Computed values

r2SCAN+rVV10 predicts that Li₂Si₆O₁₃ (P1̄) (remark: without LO-TO splitting) has a highest phonon wavenumber at q = 0 (without LO–TO splitting) of 1207 cm^-1.
r2SCAN with independent particles and r2SCAN's gap, where absorption reaches 1 per μm gives KLiSiAs₂ (I4̄m2) (remark: by direct transitions alone, 0.18 eV above the indirect gap) a photon energy at which the absorption coefficient reaches 1 μm⁻¹ of 0.81 eV.
r2SCAN+D4 predicts that Hg₃SiSe₂F₆ (P3̄m1) has a formation enthalpy of -2.07 eV/atom.
r2SCAN+rVV10 predicts that ZrTaTe₆ (P2₁/m) has a formation enthalpy of -0.57 eV/atom.